r2SCAN + spin-orbit coupling run on PdPS (Pbcn) finished: valence-band spin splitting = 0.00 meV, spin-splitting parameter α of the valence band = 0.00 eV Å, spin splitting Δ_CB = 0.00 meV, CB spin-splitting coefficient α = 0.00 eV Å
r2SCAN + spin-orbit coupling run on ZnCaF4 (No. 14) finished: valence-band spin splitting = 0.00 meV, spin-splitting parameter α of the valence band = 0.00 eV Å, spin splitting Δ_CB = 0.00 meV, CB spin-splitting coefficient α = 0.00 eV Å
r2SCAN + spin-orbit coupling run on C6H4F8N2P4 (No. 2) finished: valence-band spin splitting = 0.00 meV, spin-splitting parameter α of the valence band = 0.00 eV Å, spin splitting Δ_CB = 0.00 meV, CB spin-splitting coefficient α = 0.00 eV Å
r2SCAN + spin-orbit coupling run on K2ZrN6H12 (No. 167) finished: valence-band spin splitting = 0.00 meV, spin-splitting parameter α of the valence band = 0.00 eV Å, spin splitting Δ_CB = 0.00 meV, CB spin-splitting coefficient α = 0.00 eV Å
r2SCAN + spin-orbit coupling run on C3H18N3Na3O9S3 (No. 148) finished: valence-band spin splitting = 0.00 meV, spin-splitting parameter α of the valence band = 0.00 eV Å, spin splitting Δ_CB = 0.00 meV, CB spin-splitting coefficient α = 0.00 eV Å
r2SCAN + spin-orbit coupling run on Tl2IF5 (No. 2) finished: valence-band spin splitting = 0.00 meV, spin-splitting parameter α of the valence band = 0.00 eV Å, spin splitting Δ_CB = 0.00 meV, CB spin-splitting coefficient α = 0.00 eV Å
r2SCAN + spin-orbit coupling run on ScMgNaBr6 (No. 163) finished: valence-band spin splitting = 0.00 meV, spin-splitting parameter α of the valence band = 0.00 eV Å, spin splitting Δ_CB = 0.00 meV, CB spin-splitting coefficient α = 0.00 eV Å
r2SCAN + spin-orbit coupling run on Bi2PtFeZr2 (No. 122) finished: valence-band spin splitting = 0.00 meV, spin splitting Δ_CB = 0.00 meV
r2SCAN + spin-orbit coupling run on palladium sulfate (No. 15) finished: valence-band spin splitting = 0.00 meV, spin-splitting parameter α of the valence band = 0.00 eV Å, spin splitting Δ_CB = 0.00 meV, CB spin-splitting coefficient α = 0.00 eV Å
r2SCAN + spin-orbit coupling run on CdYbRb2As2 (No. 115) finished: valence-band spin splitting = 34 meV, spin splitting Δ_CB = 0.00 meV
r2SCAN + spin-orbit coupling run on MoWTe4 (No. 35) finished: valence-band spin splitting = 360 meV, spin splitting Δ_CB = 61 meV
r2SCAN + spin-orbit coupling run on TlHgAsS3 (Cmce) finished: valence-band spin splitting = 0.00 meV, spin-splitting parameter α of the valence band = 0.00 eV Å, spin splitting Δ_CB = 0.00 meV, CB spin-splitting coefficient α = 0.00 eV Å
r2SCAN + spin-orbit coupling run on CdSbSe2Cl (No. 12) finished: valence-band spin splitting = 0.00 meV, spin-splitting parameter α of the valence band = 0.00 eV Å, spin splitting Δ_CB = 0.00 meV, CB spin-splitting coefficient α = 0.00 eV Å
r2SCAN + spin-orbit coupling run on barium hexafluorohafnate (No. 67) finished: valence-band spin splitting = 0.00 meV, spin-splitting parameter α of the valence band = 0.00 eV Å, spin splitting Δ_CB = 0.00 meV, CB spin-splitting coefficient α = 0.00 eV Å
r2SCAN + spin-orbit coupling run on antimonselite (antimony selenide) finished: valence-band spin splitting = 0.00 meV, spin-splitting parameter α of the valence band = 0.00 eV Å, spin splitting Δ_CB = 0.00 meV, CB spin-splitting coefficient α = 0.00 eV Å
r2SCAN + spin-orbit coupling run on Sc2UCa3P6 (No. 12) finished: valence-band spin splitting = 0.00 meV, spin-splitting parameter α of the valence band = 0.00 eV Å, spin splitting Δ_CB = 0.00 meV, CB spin-splitting coefficient α = 0.00 eV Å
r2SCAN + spin-orbit coupling run on RbLiBeH4 (P21/m) finished: valence-band spin splitting = 0.00 meV, spin-splitting parameter α of the valence band = 0.00 eV Å, spin splitting Δ_CB = 0.00 meV, CB spin-splitting coefficient α = 0.00 eV Å
r2SCAN + spin-orbit coupling run on Mg2PN3 (Cmc21) finished: valence-band spin splitting = 0.00 meV, spin splitting Δ_CB = 0.00 meV
r2SCAN + spin-orbit coupling run on Cd3GeO5 (P4/nmm) finished: valence-band spin splitting = 0.00 meV, spin-splitting parameter α of the valence band = 0.00 eV Å, spin splitting Δ_CB = 0.00 meV, CB spin-splitting coefficient α = 0.00 eV Å
r2SCAN + spin-orbit coupling run on magnesium gallium selenide (No. 166) finished: valence-band spin splitting = 0.00 meV, spin-splitting parameter α of the valence band = 0.00 eV Å, spin splitting Δ_CB = 0.00 meV, CB spin-splitting coefficient α = 0.00 eV Å
r2SCAN + spin-orbit coupling run on Ag3Ca2AsO6 (No. 12) finished: valence-band spin splitting = 0.00 meV, spin-splitting parameter α of the valence band = 0.00 eV Å, spin splitting Δ_CB = 0.00 meV, CB spin-splitting coefficient α = 0.00 eV Å
r2SCAN + spin-orbit coupling run on Tl2CrO4 (C2/m) finished: valence-band spin splitting = 0.00 meV, spin-splitting parameter α of the valence band = 0.00 eV Å, spin splitting Δ_CB = 0.00 meV, CB spin-splitting coefficient α = 0.00 eV Å
r2SCAN + spin-orbit coupling run on Al2GeO4 (No. 40) finished: valence-band spin splitting = 0.00 meV, spin splitting Δ_CB = 0.00 meV
r2SCAN + spin-orbit coupling run on HfPdSr2O6 (No. 14) finished: valence-band spin splitting = 0.00 meV, spin-splitting parameter α of the valence band = 0.00 eV Å, spin splitting Δ_CB = 0.00 meV, CB spin-splitting coefficient α = 0.00 eV Å